DFT results

| compound | space group | theory | result |
|---|---|---|---|
| trigonal InGa4AlSb6 | P3m1, trigonal | DFT-PBEsol | bulk modulus 49 GPa |
| trigonal TlCdBiCl6 | P312, trigonal | MACE-MPA-0 (machine-learned potential) | lowest optical phonon at the zone centre (negative if imaginary) 29.71 cm⁻¹ |